Crystal  Symmetry  System  experiment  Functional  Remark  Result
TaMo6  I4/mmm  -  -  PET-MAD-S 1.6 (machine-learned potential)  -  G_VRH 100.3 GPa; Young's modulus (Voigt–Reuss–Hill average) 253.2 GPa; elastic tensor component C11 321.6 GPa; elastic tensor component C12 105.5 GPa; elastic tensor component C13 105.3 GPa; elastic tensor component C33 318.5 GPa
MgVN2  P63/mmc  -  -  r2SCAN+SOC  -  net spin moment 0.23 μ_B/atom
C12H30I4N2  C2/m  under 1.5 GPa  -  HSE06  -  electron effective mass m* 2.01 mₑ
fcc Ar  Fm-3m  -  density = 1636 kg/m³ (solid)  HSE06+D3  -  density 1.555 g/cm³
PrVOSe2  C2/m  -0.5% biaxial strain in the (001) plane  -  PBEsol+DMFT  -  largest screened d-shell local moment in the paramagnetic phase 2.121 μB; largest instantaneous d-shell magnetic moment 2.500 μB
Ga5Al2P4Sb3  R3m  -1.2% biaxial strain in the (10-10) plane  -  r2SCAN  -  out-of-plane strain ε⊥ for the (10-10) orientation 0.804 %
SnGeSTe  Pm  +1.5% uniaxial strain along [010]  -  LDA  -  theoretical E_gap 0.44 eV
Sc5SeP4  R-3m  -  -  r2SCAN  -  density 3.713 g/cm³; average nearest-neighbour interatomic distance 2.637 Å; lattice parameter a 3.778 Å; c-axis length 46.41 Å; mean bond length between the P site and its 6 nearest neighbours 2.646 Å
Co2CuPtRu2Si6  Pm  -  -  r2SCAN  -  average volume per atom 13.9 Å^3/atom
4H-Ag  -  +4.5% [1-100]/[11-20] shear strain  -  SCAN  -  N(E) within ~0.2 eV of EF 0.266 states/eV per atom; mean Fermi velocity ⟨vF⟩ 14.33 10⁵ m/s
Mo2WGe2  P4/mbm  same cell size and shape as Ti2WGe2  -  SOGGA  -  N(E) within ~0.2 eV of EF 0.747 states/eV per atom
In2GaP2As  Imm2  -  -  LDA  -  average volume per atom 23.8 Å^3/atom
C3H12AlN  R3m  same cell size and shape as C3H12GaN  -  HSE06+D3  -  theoretical lowest direct band-gap energy E_dir 6.804 eV
Sr2AuCd3  Imm2  -  -  MACE-MPA-0 (machine-learned potential)  -  average volume per atom 29.4 Å^3/atom
SnMo2S5Te  P3m1  -  -  rev-vdW-DF2  -  formation energy per atom -0.55 eV atom⁻¹
Ca2Fe2N3  C2/m  -2.4% uniaxial strain along [010]  -  r2SCAN  -  maximum distance from N to its first-shell neighbors 1.927 Å; average transverse strain 0.697 %
cubic perovskite TlNiF3  Pm-3m  -  -  TM  not the ground state  largest single-site spin moment (m_max) 1.780 μB
NbSn2Se4Te2  P3m1  -  -  TM  doubtful: it includes the strain energy of another functional's geometry  formation energy per atom -0.28 eV atom⁻¹
C4H10F4GeS2  P21/c  under 1.5 GPa  -  GW (G₀W₀@r2SCAN)  -  theoretical lowest direct band-gap energy E_dir 7.727 eV
CoTiO3  Pnma  -  CoTiO3 (R-3): band gap = 2.28 eV  PBEsol  doubtful: the gap is so narrow that the bands may be crossed or inverted  theoretical E_gap 0.14 eV
HfVO4  C2/m  (001) plane strained biaxially by +0.8%  -  r2SCAN  -  largest single-site spin moment (m_max) 1.013 μB; energy difference ΔE with respect to the unstrained lattice 1.437 meV per atom; half-trace of the in-plane stress tensor (compression negative) 2.522 GPa
ScZrBi  P4/nmm  -  -  PBEsol+U  -  average volume per atom 23.7 Å^3/atom
Ca3N2  P63/mmc  -  -  PBEsol  -  K0 72 GPa
CoMn  P4/mmm  -  -  LDA  -  formation energy per atom -0.06 eV atom⁻¹